Simulation summary

| formula | space group | method | shear modulus G [GPa] | elastic modulus [GPa] | measured |
|---|---|---|---|---|---|
| monoclinic TbTiO3F | P2_1/c, monoclinic | r2SCAN | 73 | 189 | - |
| tetragonal AcMgPb | I4/mmm, tetragonal | PBEsol | 28 | 69 | - |
| orthorhombic YMn2B6 | Immm, orthorhombic | r2SCAN | 179 | 416 | - |
| tetragonal ZrRh6Zn | P4/mmm, tetragonal | r2SCAN | 97 | 256 | - |
| orthorhombic TlNbTeO6 | Ima2, orthorhombic | r2SCAN | 74 | 181 | - |
| hexagonal Zr5Sn3B | P6_3/mcm, hexagonal | r2SCAN | 82 | 199 | - |
| NaScSi2O6 pyroxene | - | r2SCAN | 64 | 162 | - |
| monoclinic Ca9Fe2N8 | C2/m, monoclinic | r2SCAN | 36 | 89 | - |
| Sr7In3O2 | Cmmm | r2SCAN | 27 | 67 | - |
| Fe6Ga2B | Fm-3m | r2SCAN | 30 | 83 | - |
| tetragonal Ta3Te2 | I4/mmm, tetragonal | r²SCAN+D4 | 30 | 78 | - |
| orthorhombic MgCdSeS | Pca2_1, orthorhombic | r2SCAN | 18 | 47 | - |
| triclinic AGGS | P1, triclinic | r2SCAN | 17 | 43 | - |
| hexagonal Ca3GeO5 | P6_3mc, hexagonal | r2SCAN | 51 | 130 | - |
| monoclinic Cu2HfTe3 | C2/m, monoclinic | r2SCAN | 26 | 66 | - |
| monoclinic AgCuSnTe3 | P2_1/m, monoclinic | r²SCAN+rVV10 | 11 | 31 | - |
| orthorhombic HfZr2O | Pnna, orthorhombic | r2SCAN | 78 | 198 | - |
| B2 YMg | - | r2SCAN | 26 | 66 | shear modulus = 26.8 GPa (Voigt average from measured stiffnesses) |
| chalcopyrite ZnSiAs2 | I-42d | r²SCAN+rVV10 | 49 | 121 | - |
| tetragonal NiIrSbO6 | P4_2nm, tetragonal | r²SCAN+U | 103 | 267 | - |
| rhombohedral CuGaO3 | R-3, rhombohedral | r²SCAN+U | 101 | 261 | - |
| Ta11Al4 | P2/m | r2SCAN | 94 | 241 | - |
| tetragonal PbLa2S4 | I-42d, tetragonal | r²SCAN+rVV10 | 33 | 86 | - |
| orthorhombic calcium plumbate | Pbam, orthorhombic | r²SCAN+rVV10 | 61 | 156 | - |
| TiMn2Ga5 | I4/mmm | r2SCAN | 73 | 175 | - |
| tetragonal Ho4HfIr5 | P4/mmm, tetragonal | r2SCAN | 51 | 139 | - |
| trigonal LiScSeS | P3m1, trigonal | r2SCAN | 18 | 48 | - |
| LuAuO2 | R-3m | r2SCAN | 32 | 89 | - |
| rhombohedral BiSc3(BO3)4 | R3, rhombohedral | r2SCAN | 57 | 151 | - |
| tetragonal La16Ni8O33 | I-4, tetragonal | r2SCAN | 69 | 175 | - |
| orthorhombic MnPd3Ge2 | Pnma, orthorhombic | r2SCAN | 50 | 134 | - |
| tetragonal Mg3ZrIr4 | P4/mmm, tetragonal | r2SCAN | 88 | 225 | - |